| Formula | Symmetry | System | Method | Result |
|---|---|---|---|---|
| triclinic Ba2GaAsO | P-1, #2 | neutral gallium vacancy, 30-atom cell, chemical potentials of the pure elements | GGA-PBEsol | ΔEf 1.14 eV |
| tetragonal SrAgIn2Sn intermetallic | I4mm, #107 | neutral strontium vacancy, 25-atom supercell | r²SCAN | mean outward relaxation of the nearest neighbours around the defect -0.017 Å; max. displacement of host atoms 0.058 Å |
| (110)-oriented tetragonal Pb2SeTe surface | P4/nmm, #129 | 9.4 Å thin film | r²SCAN | ionisation energy 4.59 eV |
| rhombohedral BaCaIrGa intermetallic | R3m, #160 | (11-20) facet, 8.6 Å thin film | r²SCAN | surface energy γ 0.63 J/m2 |